dimolybdenum nitride (Mo2N) in R-3m, no. 166, (11-20)-oriented surface, 4.4 Å thick film
functional: DFT (PBE)
mean distance to the nearest neighbour: 1.990 Å
distance between the film's outermost nuclei: 3.357 Å
shortest distance between two atoms: 1.954 Å

HfNb3Ti2C6 in C2/m, no. 12, (100)-oriented surface, 19.9 Å thick film
functional: DFT (PBEsol)
mean distance to the nearest neighbour: 2.155 Å
distance between the film's outermost nuclei: 17.83 Å
shortest distance between two atoms: 2.063 Å

EuGe2-type CaSi2 in P-3m1, (11-20) surface, 3.9 Å film
functional: DFT (PBE)
mean distance to the nearest neighbour: 2.644 Å
distance between the film's outermost nuclei: 2.102 Å
shortest distance between two atoms: 2.313 Å

manganese antimonide (MnSb), (10-10) slab, roughly 10 Å in thickness, outermost Sb sites occupied by Bi
functional: DFT (PBEsol)
mean distance to the nearest neighbour: 2.687 Å
height between the outermost atoms: 9.538 Å
distance from a replaced site to the nearest atom of the rest of the film: 2.763 Å

ordered Zr0.5Ti0.5O2 in I-4m2, no. 119, (100)-oriented surface, 5.9 Å thick film
functional: DFT (PBE)
mean distance to the nearest neighbour: 1.903 Å
distance between the film's outermost nuclei: 4.867 Å
shortest distance between two atoms: 1.751 Å

chalcopyrite silver gallium selenide in I-42d, no. 122, (110)-oriented surface, 4.2 Å thick film
functional: DFT (PBEsol)
mean distance to the nearest neighbour: 2.393 Å
distance between the film's outermost nuclei: 3.252 Å

ordered Ba0.5Ca0.5Ga2P2 in P-3m1, no. 164, (11-20)-oriented surface, 3.9 Å thick film
functional: DFT (PBE)
mean distance to the nearest neighbour: 2.431 Å
distance between the film's outermost nuclei: 2.909 Å
shortest distance between two atoms: 2.296 Å

Hf2GaSi in Pmn21, no. 31, (100)-oriented surface, 3.7 Å thick film
functional: DFT (PBEsol)
mean distance to the nearest neighbour: 2.624 Å
distance between the film's outermost nuclei: 2.559 Å

MnZnO2 in P-6m2, no. 187, (11-20)-oriented surface, 7.1 Å thick film
functional: DFT (PBEsol)
remark: not the ground state
mean distance to the nearest neighbour: 1.996 Å
distance between the film's outermost nuclei: 5.411 Å
shortest distance between two atoms: 1.948 Å

2H-tungsten disulfide, 2D slab, 2 monolayers
functional: rev-vdW-DF2
mean distance to the nearest neighbour: 2.416 Å
height between the outermost atoms: 9.372 Å
mean spacing of the layers: 6.218 Å

GaAl2P3 in P3m1, no. 156, (11-20)-oriented surface, 7.7 Å thick film
functional: DFT (PBEsol)
mean distance to the nearest neighbour: 2.333 Å
distance between the film's outermost nuclei: 6.223 Å
shortest distance between two atoms: 2.319 Å

Na2BrCl in P4/mmm, (110) surface, 5.8 Å film
functional: DFT (PBEsol)
mean distance to the nearest neighbour: 2.807 Å
distance between the film's outermost nuclei: 3.214 Å
shortest distance between two atoms: 2.724 Å

ordered Ta0.5Nb0.5Sn2Se6, 2D slab
functional: DFT (PBEsol)
mean distance to the nearest neighbour: 2.625 Å
height between the outermost atoms: 3.258 Å
lattice constant a: 7.330 Å
lattice constant b: 10.24 Å
mean distance from Nb to its 6 nearest neighbours: 2.602 Å
mean distance from Ta to its 6 nearest neighbours: 2.590 Å

tetragonal WSi2 in I4/mmm, (001) surface, 3.9 Å film
functional: DFT (PBEsol)
mean distance to the nearest neighbour: 2.515 Å
distance between the film's outermost nuclei: 2.481 Å
shortest distance between two atoms: 2.481 Å

B2 ScAg, (110)-oriented surface, 14.6 Å thick film
functional: DFT (PBE)
mean distance to the nearest neighbour: 2.915 Å
distance between the film's outermost nuclei: 12.10 Å
shortest distance between two atoms: 2.871 Å

SrAgNiAs2 in I-4m2, no. 119, (100)-oriented surface, 6.4 Å thick film
functional: DFT (PBEsol)
mean distance to the nearest neighbour: 2.581 Å
distance between the film's outermost nuclei: 4.799 Å
shortest distance between two atoms: 2.362 Å